DFT results

the (111) Gd5 O12 Y3 surface (I212121) was studied in DFT (r2SCAN) (remark: with the NH3 split), where its NH3 adsorption energy (ΔE_ads) at a cationic metal or metalloid center equals -1.29 eV. Within r²SCAN+rVV10, the (001) O2 Sr1 Zn1 surface (Pnma) is found to have an ionization potential (semilocal DFT) of 5.67 eV and a χ (semilocal DFT) of 2.90 eV. Within r²SCAN+rVV10, Te2 Y7 (Pnma) is found to have a shear modulus of 28 GPa and a Young modulus of 71 GPa. Within r²SCAN+U+rVV10, Cr3(PO4)2 (P21/c) is found to have a shear modulus of 46 GPa and a Young modulus of 121 GPa. Within G₀W₀@r²SCAN, Cd3 Mg2 S5 (I-4m2) (start: r²SCAN) is found to have a lowest direct QP gap from one-shot GW starting from r2SCAN of 3.36 eV and a difference between the direct and fundamental band gaps (G0W0 from r2SCAN) of 0.00 eV. The V_{Al}^{0} defect in Ag2 Al1 Ga1 Te4 (I-4) was studied in r²SCAN+rVV10, where its net moment change per monovacancy (ΔM_vac) equals 0.00 μB. Hf1 O1 Zr4 (C2/c) was studied in DFT (r2SCAN), where its shear modulus equals 60 GPa and its Young modulus equals 156 GPa. the (001) Al1 I6 Sb1 surface (C2/m) was studied in r²SCAN+rVV10, where its specific surface energy equals 0.12 J m⁻². Within DFT (PBEsol), Au16 Sc1 Y15 (Fm-3m) is found to have a mean atomic volume of 22.2 Å^3/atom. alpha-GaAsO4 was studied in hybrid DFT (HSE06), where its calculated direct band gap equals 5.49 eV. Li2 S4 Si1 Sr1 (I-42m) was studied in hybrid DFT (HSE06), where its calculated band-gap energy equals 3.78 eV. Experimentally, Li2 S4 Si1 Sr1 (I-42m) has a band gap of 3.94 eV (tetragonal). Within r²SCAN+rVV10, the (101) C5H7ON3S·3H2O surface (P-1) is found to have a specific surface energy of 0.20 J m⁻². Nb1 O4 Y1 (P2/c) was studied in hybrid DFT (HSE06), where its calculated band-gap energy equals 5.06 eV. In experiments on Nb1 O4 Y1 (C2/c), the optical gap is 4.1 eV (absorbance spectrum). Within r²SCAN+rVV10, BeInAlTe4 (I-4) is found to have an E_form of -0.47 eV per atom. Within DFT (r2SCAN), Mg3 O20 Ti9 (Cm) is found to have a mass density of 3.75 g/cm³, a formation energy with respect to competing phases of 0 meV/atom, a cohesive energy E_c of 6.52 eV per atom and a density of states at the Fermi energy of 0.19 per eV per atom. Within DFT (r2SCAN), Pb15Zr16WO48 (P1) is found to have an E_form of -2.66 eV per atom. Within DFT (r2SCAN), Ta1 W4 (I4/m) is found to have an E_form of -0.08 eV per atom. Within DFT (r2SCAN), a (100) slab of suolunite (Ca2Si2O5(OH)2·H2O) (remark: perhaps lowered by a distortion) is found to have a specific surface energy of 0.72 J m⁻². Within DFT (r2SCAN), B2 O3 (R-3c) is found to have a mass density of 1.75 g/cm³, a formation energy with respect to competing phases of 23 meV/atom and a cohesive energy E_c of 6.70 eV per atom. Experimentally, B2 O3 (amorphous, vitreous) has a density of 1.844 g/cm³ (298 K). Experimentally, B2 O3 (hexagonal, P3121) has a cohesive energy of 6.4718 eV per atom (0 K). Within DFT (r2SCAN), La1 Se3 Y1 (Cmcm) is found to have an E_form of -2.28 eV per atom. the (10-11) In3 Sr1 surface (P63/mmc) was studied in r²SCAN+rVV10, where its workfunction equals 3.72 eV. Ba3Bi2MgO9 (P-3m1) was studied in r²SCAN+rVV10, where its shear modulus equals 79 GPa and its Young modulus equals 194 GPa. Within DFT (r2SCAN), Ga5 W2 (P4/mbm) is found to have a net magnetization of 0.00 μB per atom. SrFeTeO6 (C2) was studied in r²SCAN+U, where its E_form equals -1.83 eV per atom.